First-principles data

Calculations on wurtzite AlN with Mg on 25% of the cation sites and Hf on 25% of the cation sites, with the dopants filling whole columns along c (stress-free, Al24Mg12Hf12N48 cell, single domain) with r2SCAN (remark: not checked against measurements) yield an e33 of 2.96 C m⁻², an e31 of -0.81 C m⁻², an e15 of -0.19 C m⁻² and a substrate-clamped piezoelectric coefficient (e<sub>31</sub>,f) of -2.55 C m⁻². Calculations on the aqueous reaction H3PO4 + [Si(O)(OSiH3)3]⁻ → [Si(O)(OSiH3)2(OP(O)(OH)2)]⁻ + SiH3(OH) (undissociated molecules at 1 mol/L in pure water, no explicit solvent) with ωB97M-V/C-PCM//B3LYP-D4 (remark: checked against only a few measurements) yield a Gibbs free energy of reaction at 25 °C of -70.1 kJ mol⁻¹. With r²SCAN + harmonic transition-state theory, we obtain for an N dangling bond (backed by two Si) near the interface of SiO2 on Si3N4 (2.8 Å into the amorphous Si3N4 from interface 2, total charge 0, reaction: N-H → bare N + H on a nearby anion) (remark: one path at one site in one model; only H's modes are counted; no tunnelling; not checked against measurements) a k<sub>f</sub>,H/k<sub>f</sub>,D at 125 °C of 3.8 and a k<sub>f</sub>,H/k<sub>f</sub>,D at 400 °C of 2.4. With PBE0-D3(BJ)/SMD//B3LYP-D4, we obtain for Mo-N scission by OH⁻ at an oxidized Mo nitride surface (aqueous, cluster model MoO<sub>2</sub>(OH)-NHMoO<sub>2</sub>OH) (hydrolysis reaction, 3 additional explicit waters, etchant concentration 1 mol/L) (remark: this method missed its lab check; the metal has fewer neighbors than in many solids, so may react far more easily than its film; the metal may hold too few waters; ωB97M-V's barriers on metals are below measured ones; forms with a further bridge, which can be much lower, were left out) a maximum Gibbs energy rise from the reactants or any minimum to a later transition state at 25 °C of 5.2 kJ mol⁻¹ and a log10(k<sub>Eyring</sub>/s⁻¹) per bond at 25 °C with 1 mol/L etchant of 11.9. With LAK on r²SCAN geometries, we obtain for an In atom (bonded to 6 O at 2.14 to 2.28 Å) in amorphous 3:2:1 indium-gallium-zinc oxide (sample 6, generated by quenching, no defect introduced) (remark: such values missed their lab check, which had only other elements; a learned potential made the glass) a C_Q(¹¹⁵In) of 158 MHz. Calculations on a wurtzite-type Al<sub>0.67</sub>Sc<sub>0.33</sub>N(0001) capacitor with Ti-terminated TiN(111) electrodes at zero bias (8 cation planes thick, ordered alloy with zigzag chains of the rarer cation, rock-salt TiN strained to fit the film, abrupt single-domain model, with Al in place of all the outermost cations at its top interface, polarized away from the top interface) with r²SCAN+rVV10 (remark: not checked against measurements; the electrode is strained by up to 5.6%) yield an out-of-plane polarisation at the film centre normalised to the bulk value of 107 %. Calculations on scission of AlH(CH<sub>3</sub>)<sub>2</sub>* into AlH(CH<sub>3</sub>)* and CH<sub>3</sub>* on Al-terminated θ CuAl<sub>2</sub> (001), precovered with 2.2 1-(dimethylamino)-2-propanolate per nm² (1.83 nm² cell, dmap: 1-dimethylamino-2-propoxide) with optB88-vdW//rev-vdW-DF2 (remark: the same calculation in rev-vdW-DF2 missed its lab check on clean surfaces' barriers; the surface itself rearranges; the layer rearranges into a higher form than its reference, and a lower one may exist; it binds differently on the clean surface; the clean surface's cell may differ in width) yield a difference in gas-referenced transition-state energy between the covered and clean surfaces (covered − clean) of 0.74 eV. With LAK on r²SCAN geometries, we obtain for an H atom (neighbours Ga at 1.58 Å (which has 3 O), In at 2.20 Å (5 O); nearest O at 2.54 and 2.65 Å; H at 2.15 Å) at an O vacancy holding two H (charge 0; as two H on metals; the missing O was bonded to 2 In and 2 Ga; nearest metals Ga at 2.0 Å, Ga at 2.0 Å, In at 2.6 Å, In at 2.6 Å and Ga at 3.5 Å) in amorphous In-Ga-O with In:Ga = 2:1 (remark: such values missed their lab check, which had only other elements; a learned potential made the glass) a ²H C_Q of 0.083 MHz and an electric field gradient asymmetry parameter of 0.11.